Computed values

Formula	Symmetry	System	Method	Specific surface energy [J/m²]
(10-16)-oriented Mn2CoAs3 surface	P6_3/mmc, No. 194	-	r2SCAN	0.97
(310)-oriented WPd12 surface	Im-3, No. 204	-	r2SCAN	1.69
(001)-oriented LuY9Co8Al6 surface	Pm, No. 6	-	r2SCAN	1.24
Mn4OsPd27	Pm-3m	(111) surface	r2SCAN	1.58